Compound, Symmetry, Case, Method, Bulk modulus [GPa], lab value
HfZrS₄, "I4̄m2, no. 119", -, PBE, 54, -
Sc₂Ga₂AlN₅, "R3m, no. 160", -, SevenNet-0 (machine-learned potential), 215, -
Na₂HfMoO₆, "R3, no. 146", -, PET-OMAD-S (machine-learned potential), 124, -
Li₂AgIn, "Fm3̄m, no. 225", -, LDA, 59, -
IrCuAl₄, "P4/mmm, no. 123", -, MACE-MPA-0 (machine-learned potential), 118, -
MoMn2Si, Fm-3m, -, PBEsol, 285, -
B2 TaW, -, -, EAM (force field), 243, -
SnTe, "Fm3̄m, no. 225", on the lattice of GeTe, PET-MAD-S 1.6 (machine-learned potential), 103, "unstrained SnTe (cubic, Fm-3m): bulk modulus 44.7 GPa (single crystal, 150 K, from single-crystal elastic constants)"